First-principles data

Within LDA, a sheet of RuSe2 (C2/m) (2 layers) is found to have a valence band maximum below the vacuum level of 5.0 eV.
Cu substituting for Ni in NiGe (P4/nmm) (1 in 16) was studied in r²SCAN+rVV10, where its near-Fermi-level density of states (DOS, window half-width ≈ 0.4 eV) equals 0.357 states/eV per atom.
Within r²SCAN+rVV10, a Rb2NiCl5(100) slab (I4mm, No. 107) (14.1-Å-thick slab) is found to have a magnetization M of 0.1 μB per atom.
A (100)-oriented film of Pd2Zn5 (roughly 13 Å in thickness, outermost Zn sites occupied by Hg) was studied in LDA, where its near-Fermi-level density of states (DOS, window half-width ≈ 0.2 eV) equals 0.332 states/eV per atom.
Lu3ScIn2F14 (Imm2, No. 44) was studied in r²SCAN, where its E_form equals -3.8 eV/atom.
a Sc3Rh2Al(101) slab (P4/mmm, No. 123) (12.3-Å-thick slab) was studied in HSE06, where its work function φ equals 3.5 eV.
Neutral N_i in Ta4Al3 (P6/mmm, No. 191) (in the aluminum-rich limit, using a cell of 28 atoms) was studied in r²SCAN, where its formation energy equals -0.8 eV.
Within HSE06, MgSc6Ir5 (Immm) (remark: doubtful: it includes the strain energy of another functional's geometry) is found to have an E_form of -1.1 eV/atom.
Mo substituting for Ti in LiNbO3-type ZnTiO3 (R3c) (1 in 8) was studied in PBEsol, where its M_tot per cell equals 1.999 μ_B.
a cubic potassium fluorogermanate(110) slab (5.8-Å-thick slab) was studied in HSE06, where its average nearest-neighbor distance equals 2.004 Å, its z_max − z_min of the slab's atomic positions equals 5.120 Å and its minimum distance between any two atoms equals 1.782 Å.
A (001)-oriented film of BaMgS2 (roughly 9 angstroms thick, using the ordered phase's crystallographic axes, outermost barium atoms replaced by calcium) was studied in LDA, where its valence band maximum below the vacuum level equals 5.3 eV.
Within PBEsol, ordered TiIn1.5Al1.5 (Pmmm, No. 47) is found to have a near-Fermi-level density of states (DOS, window half-width ≈ 0.4 eV) of 0.660 states/eV per atom.